4H-SiC (P63mc), W on Si's site, 4H polytype, charge +1, spin 1/2, on the quasi-cubic site of Si, about Cs symmetry, nucleus: C with 3 Si at 1.89 to 1.91 Å and 1 W at 2.01 Å, 2.01 Å from the atom with the most spin by r2SCAN on HSE06 geometries -> local spin population from Voronoi analysis 0.028 electrons
diamond cubic Si (Fd-3m, no. 227), substitutional Au atom neighboring H in an interstitial position (Au_Si–H_i), charge 0, spin 1, about Cs symmetry, nucleus: Si with 4 Si at 2.36 to 2.37 Å, 6.01 Å from the atom with the most spin, mean of 2 alike by PBEsol on HSE06 geometries (remark: the ground state is unsure) -> local spin population from Voronoi analysis 0.032 electrons
monoclinic HfO2, F-for-O substitution neighboring F in an interstitial position (F_O–F_i), charge +1, spin 1/2, on the O site with 3 Hf at a mean 2.08 Å, about C1 symmetry, nucleus: Hf with 7 O at 2.05 to 2.24 Å, 3.06 Å from the atom with the most spin by DD-PBE0 on HSE06 geometries (remark: a lower, rearranged state exists) -> local spin population from Voronoi analysis -0.006 electrons
diamond-cubic Ge (Fd-3m, no. 227), substitutional N atom (N_Ge), at the measured lattice, charge 0, spin 1/2, about C3v symmetry, nucleus: Ge with 4 Ge at 2.45 to 2.46 Å, 8.26 Å from the atom with the most spin, mean of 6 alike by hybrid DFT (HSE06) (remark: probably depends on the cell's size; sensitive to the k-mesh) -> local spin population from Voronoi analysis 0.006 electrons, s-orbital spin population in the atom's PAW sphere 0.002 electrons, spin-up minus spin-down p occupation in the atom's PAW sphere 0.001 electrons
alpha-quartz SiO2 (P3221), Be on Si's site, charge -1, spin 1/2, about C1 symmetry, nucleus: Si with 4 O at 1.61 to 1.63 Å, 3.51 Å from the atom with the most spin by hybrid DFT (HSE06) -> local spin population from Voronoi analysis 0.004 electrons, s-orbital spin population in the atom's PAW sphere -0.002 electrons, spin-up minus spin-down p occupation in the atom's PAW sphere -0.002 electrons, d-orbital spin population in the atom's PAW sphere 0.005 electrons
Si2N2O (Cmc2_1, no. 36), Fe-for-Si substitution (Fe_Si), charge -2, spin 2, about C1 symmetry, nucleus: Si with 1 O at 1.56 Å and 3 N at 1.74 to 1.75 Å, 3.13 Å from the atom with the most spin by hybrid DFT (HSE06) -> local spin population from Voronoi analysis 0.011 electrons, s-orbital spin population in the atom's PAW sphere 0.002 electrons, spin-up minus spin-down p occupation in the atom's PAW sphere 0.004 electrons, d-orbital spin population in the atom's PAW sphere 0.004 electrons
β-Si3N4, Si antisite on the N site neighboring the N vacancy (Si_N–V_N), charge +1, spin 1/2, on the N site with 3 Si at a mean 1.73 Å and the N site with 3 Si at a mean 1.74 Å, about C1 symmetry, nucleus: Si with 1 N at 1.94 Å and 3 Si at 2.17 to 2.22 Å, part of the defect, 3.6 Å from the atom with the most spin by DD-PBE0 on HSE06 geometries -> local spin population from Voronoi analysis 0.008 electrons